Computed values

formula; symmetry; case; method; result
Nb5TaP6 (010); Imm2; 15.1 Å thick; r²SCAN; vacuum work function 4.69 eV
ZnCdCl4; P2/m; -; PBE+D3(BJ); E_form -1.18 eV atom⁻¹
MgAl5; C2/m; -; SevenNet-0 (machine-learned potential); atomic volume 17.4 Å³ per atom
MoWTe4; C2/m; atomically thin sheet, thickness of 2 layers; rev-vdW-DF2; theoretical smallest direct gap 1.038 eV